First-principles data

With HISS, we obtain for Si on C's site next to a vacancy of C in 4H-SiC (space group P63mc) (on the hexagonal site of C and the quasi-cubic site of C, net spin 1 μB at charge +1 and 0 μB at charge 0, in a metastable form at charge +1) (remark: such values missed their lab check) a vertical emission energy for radiative electron capture at charge state +1 of 1.44 eV, a vertical optical ionization energy, electron to the conduction band, initial charge state 0 of 2.77 eV, a vertical luminescence energy for valence-band hole capture, initial defect charge 0 of 0.91 eV and a vertical hole photoionization energy of the defect in charge state +1 of 2.24 eV.
Calculations on the etch step (*O)Si(OH)3 + H2O(g) → *OH + Si(OH)4(g) (H2O breaking the last Si-O back bond; once the site has reacted with 2 H2O) on amorphous Si2N2O surface with 1.7 NH2/nm², 3.4 OH/nm² and 3.4 NH/nm² (Si site with initial Si-O bond lengths of 1.62, 1.63, 1.63 and 1.68 Å, cleavage of the 1.68 Å bond, 1.18 nm² surface cell) with r²SCAN+rVV10 (remark: its edge-sharing tetrahedra may be unusually reactive; one patch of a glass that a learned potential made; one site of one small amorphous model; the product has a lower form; the surface is metastable, as it has a lower form) yield a new O-H bond length in the product of 0.97 angstrom.
With optB88-vdW//rev-vdW-DF2, we obtain for the reaction CH2CCHC(CH2)O* → CH2CCHCCH2* + O* on Al/Cu-terminated η2-CuAl(001) (axes b < c < a) (remark: the same calculation in rev-vdW-DF2 missed its lab check; a much lower path may exist) an activation energy from the adsorbed reactant of 1.41 eV.
With HSE06-D3(BJ) on r²SCAN+rVV10 geometries, we obtain for a bilayer of GaSe-type GaInS2 (S-In-Ga-S from the bottom) on GaSe in AbbA BaaB stacking (bottom-up stacking notation, uppercase anions, strained into a commensurate 1×1 cell) (remark: not checked against measurements) a Δφ (electrostatic potential in vacuum, above minus below) of 363.7 mV.
With HISS + transition-state theory with r²SCAN prefactors, we obtain for H at an interstitial site in amorphous In-Sn-Zn oxide (In:Sn:Zn = 4:1:1 at. ratio) (model 1 (150 atoms/cell)) (remark: a learned potential made the glass; the activation energy is too high, to judge by measurements on In-Ga-Zn oxides) an activation energy for defect diffusion (charge +1, 100–400 °C) of 1.26 eV and a log10 of the diffusion pre-exponential factor D0 in cm²/s, charge state +1, 100 to 400 °C of -0.9.
Calculations on an ordered monolayer of the phosphonic acid C18H39O3P (R-PO(OH)2 → RPO3H* + ½ H2, R = octadecyl) on bare RuAl(110) (3.19 molecules per nm², 2 per cell) with rev-vdW-DF2 (remark: this kind of calculation missed its lab check; r2SCAN+rVV10's magnetism here may be an artefact) yield a monolayer thickness (top atom of the uncoated surface to top atom of the molecules, excluding H) of 15.6 angstrom.
With DFT-HSE06, we obtain for a Si monovacancy near the interface between SiO2 and Si(111) (distance to interface 2: 3.8 Å, within Si, site coordination: 4 Si, Fermi level: Si VBM, reference phase: Si) (remark: one site in one model; a nearby site is lower; a lower state of another sort isn't counted; not checked against measurements) a defect formation energy E_f for q = +1 of 3.96 eV and a defect formation energy E_f for q = -1 of 4.79 eV.
Calculations on the reaction SiCl4* → SiCl3* + Cl* on Si-terminated NbSi2(10-12) precovered with 9.1 Cl per nm² (1.53 nm² cell) with harmonic transition-state theory on rev-vdW-DF2 (remark: this method missed its lab check on clean surfaces' barriers; the layer has a lower arrangement that the search missed; the barrier may be too high, as the path starts above the reactants' lowest state; the surface itself rearranges; counts from the reactant's rearranged layer; the top may be too high, as its layer is in a higher form than the reactant's; the search may have missed a lower arrangement of the layer; may include a further rebuilding of the surface; the barrier may be too low, as DFT didn't follow the whole path; may be too fast, as any rise to the separated fragments isn't counted) yield a log10 of the reactive sticking probability at 300 °C, assuming no blocking by the layer of -18.7.
With ωB97X-D3(BJ), we obtain for the prereaction complex for the ligand exchange MoBr4(g) + SiH2Cl2(g) → MoHBr3(g) + SiHBrCl2(g) (S = 1) a r_Si–Br (bond formed during the reaction) of 3.61 angstrom and a MBO(Si–Br) for the bond formed during the reaction of 0.00.
With DFT-r2SCAN, we obtain for Ni on the W site at the (112)[1-10] symmetric tilt grain boundary in C11b WSi2 (solute at its minimum-energy site, area per solute 0.82 nm²) a distance from the Ni solute to the nearest Si atom of 2.36 angstrom, a distance from the Ni solute to the nearest W atom of 2.97 angstrom, a Bader charge of the Ni solute of -0.26 e and a Voronoi polyhedral volume of the Ni solute atom of 13.4 Å^3.
With DFT-r2SCAN, we obtain for Ge on Ga's site next to a vacancy of N in wurtzite GaN (space group P63mc) (net spin 1 μB at charge +1 and 0 μB at charge 0) (remark: such energies were too low in their lab check) a vertical optical ionization energy, electron to the conduction band, initial charge state 0 of 1.01 eV and a vertical luminescence energy for valence-band hole capture, initial defect charge 0 of 1.36 eV.
With r²SCAN-D4//ωB97X-D3(BJ), we obtain for the gas-phase ion-pair formation e⁻ + Nb(O)Et3 → Nb(O)Et2⁺ + C2H5⁻ + e⁻ (remark: not checked against measurements) a thermochemical threshold at 0 K of 9.30 eV.
With HSE06 on r²SCAN+rVV10 geometries, we obtain for ferroelectric orthorhombic (Pca2_1) ZrO2 with 1.56% uncompensated oxygen vacancies (per O site) ((111) film, in-plane strain 0% (biaxial), Zr32O63 cell, uniform P → −P path via the tetragonal structure) a calculated Eg (at the transition state) of 2.2 eV.
With DFT-r2SCAN, we obtain for an O atom (bonded to 1 Ga and 2 Zn; 3.59 Å from the defect) at an O vacancy with one H 2.8 Å away (charge -1; as H on metal; the missing O was bonded to 2 Ga and 1 Zn; the metals nearest to the vacant site are Ga at 1.5 Å, Zn at 1.9 Å, Ga at 2.1 Å, Zn at 3.3 Å and Ga at 3.4 Å) in amorphous Ga-Zn oxide (Ga:Zn = 1:1) (remark: such values missed their lab check; a learned potential made the glass; metals trap two of the electrons) an oxygen-17 quadrupolar coupling C_Q of 5.22 MHz and an EFG asymmetry parameter η of 0.54.
With r²SCAN molecular dynamics, we obtain for one impact of a neutral 25 eV Cl atom on Si(100)-2×1 fully covered by F-Si-Si-F dimers (θi = 0°, b = 1.31 Å from Si at −2.5 Å and 0.63 Å from Si at −3.9 Å relative to the top, T_slab = 0 K, depth positive below the host's top atom and negative above) (remark: one trajectory, not a mean) an E_kin of the projectile at 33.2 fs of 25.47 eV, an E_kin of the projectile at 38.6 fs of 24.39 eV, an E_kin of the projectile at 62.6 fs of 5.89 eV, an E_kin of the projectile at 125.6 fs of 0.80 eV, an E_kin of the projectile at 237.1 fs of 1.14 eV and an E_kin of the projectile at 343.9 fs of 0.15 eV.
Calculations on magnesium at the coincidence-lattice interface between Mo(110) and bcc Ta(110) (minimum-energy site, one solute / 0.63 nm², 9:8 surface supercell match, θ = 19.5°, Ta strains 1.1% and 1.1%) with DFT-r2SCAN (remark: an idealized interface, with no sites tried inside the Ta; an atom of the conductor has entered the other material) yield a distance from the Mg solute to the nearest Mo atom of 2.76 angstrom, a Bader charge of the Mg solute of 1.56 e and a Voronoi polyhedral volume of the Mg solute atom of 16.0 Å^3.